r2SCAN gives tetragonal TaNi$_2$Al$_3$ [P4/mmm] a formation energy of -0.6 eV per atom. HISS gives a neutral tantalum-on-titanium antisite defect (Ta$_\text{Ti}$) (next to 4 Ge and 6 Si) in orthorhombic Ti$_3$TaGe$_2$Si$_6$ [C222] (48-atom supercell) a density of states within about 0.4 eV of the Fermi level of 0.201 states/eV per atom. HSE06 predicts that a neutral bismuth vacancy (V$_\text{Bi}$) in tetragonal BiSO [I4/mmm] (30-atom supercell) has a computed gap between filled and empty levels of 0.000 eV. PBEsol predicts that tetragonal ScZr$_2$Zn$_5$(100) [I4/mmm] (d$_{slab}$ = 4.4 Å) has a work function of 4.0 eV. MS-PBEl gives the (010) surface of CrPt5 [Cmmm] (17.5 Å film) a work function of 5.3 eV. HSEsol predicts that a bismuth atom occupying an antimony lattice site (Bi$_\text{Sb}$) in rhombohedral LaYSbTe [R3m] (1 of 7 replaced) has a density of states within about 0.4 eV of the Fermi level of 0.371 states/eV per atom. mBEEF gives orthorhombic NbWMo$_4$(100) [Cmm2] (d$_{slab}$ = 7.9 Å) a density of states within about 0.2 eV of the Fermi level of 0.838 states/eV per atom. r2SCAN predicts that trigonal SrYPt$_2$P$_2$ [P-3m1] has a density of states within about 0.4 eV of the Fermi level of 0.287 states/eV per atom. v2-sregTM predicts that a neutral platinum vacancy (V$_\text{Pt}$) in orthorhombic Ti$_2$PtAl$_3$ [Cmmm] (36-atom supercell) has a density of states within about 0.4 eV of the Fermi level of 0.679 states/eV per atom. HSE06 predicts that L12 Ni$_3$Fe(311) [Pm-3m] (d$_{slab}$ = 4.2 Å) has a computed band gap of 0.0 eV. r2SCAN+rVV10 gives neutral hydrogen at an interstitial site (H$_\text{i}$) in cubic perovskite CsCdCl$_3$ (35 atoms per supercell, pure elements as reference) a formation energy of 2.1 eV. r2SCAN predicts that orthorhombic YPd$_2$Ga(100) [Pnma] (d$_{slab}$ = 10.9 Å) has a surface energy of 1.6 J/m².